According to r2SCAN+rVV10, one V atom on a free-standing pristine ZrS2 monolayer with the octahedral 1T structure (adsorbed state, relaxed) (remark: this method missed its lab check) has an absolute out-of-plane displacement from the sheet mid-plane of 2.30 Å. According to r2SCAN+rVV10, one Sc atom on free-standing pristine monolayer GaS (where it lands) (remark: this method missed its lab check) has an absolute out-of-plane displacement from the sheet mid-plane of 4.14 Å. At the r2SCAN+rVV10 level, one Au atom on free-standing pristine monolayer GaSe (at its deepest site) shows an absolute out-of-plane displacement from the sheet mid-plane of 0.00 Å, a QTAIM charge of Au of -1.09 e, a Hirshfeld-partitioned spin magnetization on Au of 0.09 Bohr magnetons, a total magnetisation of 1 Bohr magnetons and a shortest Au-Ga distance of 2.52 Å. According to r2SCAN+rVV10, one Hf atom on free-standing pristine monolayer 1H-WS2 (where it lands) (remark: this method missed its lab check) has an absolute out-of-plane displacement from the sheet mid-plane of 3.20 Å. According to r2SCAN+rVV10, one Ag atom on free-standing monolayer h-BN with a single B vacancy, at 2% biaxial tension (saddle-point geometry for through-sheet diffusion) has an absolute out-of-plane displacement from the sheet mid-plane of 0.58 Å, a QTAIM charge of Ag of 0.89 e, a Hirshfeld-partitioned spin magnetization on Ag of 0.00 Bohr magnetons, a total magnetisation of 0 Bohr magnetons, a shortest Ag-N distance of 1.93 Å and a shortest Ag-B distance of 2.48 Å. At the r2SCAN+rVV10 level, one Zr atom on free-standing monolayer h-BN with a four-atom hole (one N and its three neighbours) whose 6 rim atoms are replaced by O (where it lands) (remark: this method missed its lab check) shows an absolute out-of-plane displacement from the sheet mid-plane of 0.00 Å. According to r2SCAN+rVV10, isolated Ru atom on free-standing monolayer 1H-MoS2 stretched biaxially by 4%, with two closest-spaced S vacancies on opposite faces (at the minimum-energy position) has an absolute out-of-plane displacement from the sheet mid-plane of 0.71 Å, a QTAIM charge of Ru of -0.42 e, a Hirshfeld-partitioned spin magnetization on Ru of 0.00 Bohr magnetons, a total magnetisation of 0 Bohr magnetons and a shortest Ru-Mo distance of 2.34 Å. At the r2SCAN+rVV10 level, one Rh atom on free-standing pristine monolayer h-BN (at the transition state for passing through) shows an absolute out-of-plane displacement from the sheet mid-plane of 0.19 Å, a QTAIM charge of Rh of 0.06 e, a Hirshfeld-partitioned spin magnetization on Rh of 0.70 Bohr magnetons, a total magnetisation of 1 Bohr magnetons, a shortest Rh-B distance of 1.93 Å and a shortest Rh-N distance of 1.93 Å. According to r2SCAN+rVV10, single Pt adatom on a free-standing pristine 1H-MoS2 monolayer (saddle-point geometry for through-sheet diffusion) has an absolute out-of-plane displacement from the sheet mid-plane of 0.23 Å, a QTAIM charge of Pt of -0.08 e, a Hirshfeld-partitioned spin magnetization on Pt of 0.16 Bohr magnetons, a total magnetisation of 0 Bohr magnetons, a shortest Pt-S distance of 2.25 Å and a shortest Pt-Mo distance of 2.41 Å. At the r2SCAN+rVV10 level, one Cr atom on an ideal, vacancy-free InSe ML membrane (freestanding) (adsorbed state, relaxed) (remark: this method missed its lab check) shows an absolute out-of-plane displacement from the sheet mid-plane of 3.06 Å. According to r2SCAN+rVV10, Fe adatom on a free-standing 1T-HfS2 monolayer with a nearest-neighbour S divacancy across the layer, one vacancy in the top and one in the bottom face (adsorbed state, relaxed) (remark: this method missed its lab check) has an absolute out-of-plane displacement from the sheet mid-plane of 1.35 Å. According to r2SCAN+rVV10, one Co adatom on unsupported graphene with a tri-vacancy (adsorbed state, relaxed) (remark: this method missed its lab check) has an absolute out-of-plane displacement from the sheet mid-plane of 0.24 Å.